Computed values

near-interface interstitial H atom in the Al<sub>2</sub>O<sub>3</sub>-on-GaN(0001) stack, depth 5.1 Å in amorphous Al<sub>2</sub>O<sub>3</sub> from interface 1 (Ga-polar (0001) GaN/a-Al<sub>2</sub>O<sub>3</sub>), q = +1: bonded to 1 O, q = -1: bonded to 1 Al / TASK (remark: one site in one model; includes a wider rearrangement of the stack; the H stays a proton, with its electrons on the stack's own atoms; the same calculation in HSE06 missed its lab check) / effective correlation energy U (charge 0) -4.07 eV
gaseous HfCl4(NH3), name: amminetetrachlorohafnium / ωB97X-D3(BJ) / Hirshfeld charge on the Hf atom 0.59 e / Hirshfeld charge on each Cl atom -0.21 e / Hirshfeld charge on the ammine ligand 0.26 e